DFT results

* ordered KTe0.5S1.5 (P-3, no. 147): HSE06 theoretical band gap 3.58 eV
* calcite-type gallium orthoborate: HSE06 magnetic moment 0.00 μB per atom